First-principles data

According to optB88-vdW on rev-vdW-DF2 geometries, an ordered monolayer of the phosphonic acid C4H11O3P (R-PO(OH)2 → RPO3H* + H*, R = butyl, H* on a surface anion) on clean AlN(10-10) (remark: not checked against measurements; a small difference, which magnifies errors; at one density or more, protons moved, so the layer isn't quite the equation's product) has a reaction energy per added molecule (on going from 2.59 to 3.24 per nm², negative if favourable) of -7.2 eV.